Simulation summary

Calculations on lanthanum-doped Ga0.75Sc0.25N, hexagonal BN-like polymorph with planarity enforced, 8.33% cation-site doping (σ = 0, single SQS configuration, Ga32Sc12La4N48) with LDA (remark: not checked against measurements) yield a lattice constant a of 3.466 Å and a c-axis lattice parameter of 4.612 Å.
Calculations on an O atom (neighbours Zn at 1.95 Å (which has 4 O), In at 2.02 Å (5 O), In at 2.04 Å (4 O); 2.39 Å from the defect) at an O vacancy (charge +2; the missing O was bonded to 3 In and 1 Zn; nearest metals In at 2.3 Å, Zn at 2.5 Å, In at 2.7 Å, In at 3.2 Å and In at 3.3 Å) in amorphous In-Zn-O with In:Zn = 1:2 with HSE06 on r2SCAN geometries (remark: such values missed their lab check; a learned potential made the glass) yield a ¹⁷O quadrupolar coupling constant C_Q of 5.77 MHz and an asymmetry parameter of the nuclear quadrupole interaction of 0.43.
With RPBE//r2SCAN+rVV10, we obtain for the reaction TiCl2* → TiCl* + Cl* (further dissociation; following TiCl4 → TiCl3* + Cl* and then TiCl3* → TiCl2* + Cl*; the grafted Ti is bonded to four Mo of the surface) on clean Mo(110) (periodic surface cell, 1.12 nm²) (remark: not checked against measurements) an Ea from the start of the path of 0.51 eV and an activation energy of the reverse reaction of 0.00 eV.
Calculations on a C atom (in C10H23MoN3; bonded to 3 H and N) of the adsorbed product of the step O-Mo(NtBu)2(NMe2)* + O → O-Mo(NtBu)2(NMeCH2)* + OH (earlier: Mo(NtBu)2(NMe2)2 binds at O-H and loses NMe2 as HNMe2) on (101) face of alpha-cristobalite SiO2 carrying 4.9 hydroxyls per square nanometre as single silanols (adsorbate coverage of 0.61 per nm²) with PBEsol ΔSCF on r2SCAN+rVV10 geometries (remark: not checked against measurements; the product may have lower forms) yield a core-level C 1s binding-energy shift (relative to C bonded to 3 H and N in gaseous Mo(NtBu)2(NMe2)2) of 0.99 eV.
With TASK on r2SCAN geometries, we obtain for 4H-SiC (P63mc) with Al on 2.78% of the Si sites (1.3×10²¹ cm⁻³) (periodic array of neutral dopants, site beside 4 C (hexagonal), at the undoped r2SCAN lattice, site symmetry 3m, no spin-orbit coupling) (remark: the same calculation in HSE06 missed its lab check; another form is close in energy, and other methods may prefer it) a calculated ΔEg (undoped host, same hole density, jellium background) of 0.035 eV, an optical mass of the pristine host at the same hole density with compensating jellium of 1.02 m_0 and an unscreened plasma energy of the undoped host at the same hole concentration with a jellium background of 1.35 eV.
Calculations on the reaction SiH2CH3* + H* → SiH2* + CH4(g) (elimination from an adsorbed fragment; the group's CH3 leaves with the other site's H) at neighbouring atoms of two dimers in one row (Si-SiH2CH3 and Si-H) on otherwise H-covered Si(001) with a (2×1) reconstruction (periodic surface cell, 2.36 nm²) with r2SCAN+rVV10 yield a ΔE_ZPE of activation of -0.04 eV.
With PBE0-D3(BJ)//ωB97X-D3(BJ), we obtain for gaseous RuO (name: ruthenium monoxide) (remark: the triplet is spin-contaminated, so the true gap may differ much) an Eel(S = 1) − Eel(S = 2) of 0.58 eV.
With a collision-limit estimate on r2SCAN-D4//PBE0-D3(BJ), we obtain for the gas-phase reaction GeMe2(OMe)2 → GeMe(OMe)2 + Me (remark: not checked against measurements) an upper limit of log10 k∞ (k∞ in s⁻¹) at 200 °C of -15.1, an upper limit of log10 k∞ (k∞ in s⁻¹) at 300 °C of -9.1 and an upper limit of log10 k∞ (k∞ in s⁻¹) at 400 °C of -5.0.
With r2SCAN ΔSCF, we obtain for a Ga atom (neighbours O at 1.78, 1.84 and 1.89 Å; H at 1.71 Å; nearest metal Zn at 2.98 Å; 1.71 Å from the defect) at an O vacancy holding one H (charge -1; as H on metal; the missing O was bonded to 1 In and 2 Ga; nearest metals Ga at 1.9 Å, In at 2.0 Å, Ga at 2.7 Å, Zn at 3.1 Å and Zn at 3.3 Å) in amorphous oxide with a metal composition of In:Ga:Zn = 2:1:1 (remark: not checked against measurements; a learned potential made the glass; it may ionize in a larger cell; metals trap two of the electrons, and in HSE06 such forms are almost never as stable as charge +1; without the cell's charged background, about 0.2 eV higher per unit of positive charge) a Ga 2p core-level binding energy shift relative to the Ga average in the defect-free film of 0.21 eV.
Calculations on a Zn atom (bonded to 4 O; 3.63 Å from the defect) at an O vacancy (charge +2; the missing O was bonded to 2 Ga and 1 Zn; nearest metals Zn at 2.8 Å, Ga at 3.0 Å, Ga at 3.1 Å, Ga at 3.1 Å and Zn at 3.1 Å) in underdense amorphous InGaZnO4 of density 5.24 g/cm³ with LAK on r2SCAN geometries (remark: such values missed their lab check; a learned potential made the glass; includes a lasting rearrangement of the glass) yield a ⁶⁷Zn C_Q of 24.5 MHz.
Calculations on TS2 (aqueous Ge–O cleavage by HF2⁻, GeCl(OH)2-OGeH3 cluster model of GeO2) (3 further explicit waters, etchant at 1 mol/L, associative path; at this point: H transfer) with B3LYP-D4/C-PCM yield a d(Ge–O) for the bond to the leaving group of 1.917 Å and an abs(ν_imag) of 81 cm⁻¹.
With HSE06 ΔSCF on r2SCAN geometries, we obtain for interstitial Zn in zinc-blende SiGe in F-43m (an ordered alloy, charge 0, atom: Ge with 4 Si at 2.39 to 2.46 Å and 1 Zn at 2.82 Å, 2.8 Å from the defect) (remark: such values missed their lab check; one k-point can split like atoms by about 0.3 eV) a Ge 2p core-level shift relative to the perfect crystal of 0.06 eV.